{"compound": "L12 Al3Y", "method": "HSE12", "electronic DOS in a window of about ±0.2 eV centered on the Fermi energy [states/eV per atom]": 0.241, "Fermi-surface average of v_F [10⁵ m/s]": 9.976}
{"compound": "rhombohedral Al5N2As3", "space_group": "R3m, No. 160", "system": "pressure: 3 GPa", "method": "HSE03", "electronic DOS in a window of about ±0.2 eV centered on the Fermi energy [states/eV per atom]": 0.035}
{"compound": "hexagonal Mg3Sc3Cu2", "space_group": "P-62m, No. 189", "method": "r2SCAN", "electronic DOS in a window of about ±0.2 eV centered on the Fermi energy [states/eV per atom]": 0.885}
{"compound": "PdGe", "space_group": "R-3m", "method": "r2SCAN", "electronic DOS in a window of about ±0.2 eV centered on the Fermi energy [states/eV per atom]": 0.396, "Fermi-surface average of v_F [10⁵ m/s]": 9.263, "Drude ħω_p (rms average over x, y and z) [eV]": 7.467, "in-plane Drude plasma frequency [eV]": 7.686, "Drude ħω_p (c-axis component) [eV]": 7.009, "orientation-averaged ρλ product [10⁻¹⁶ Ω m²]": 8.865}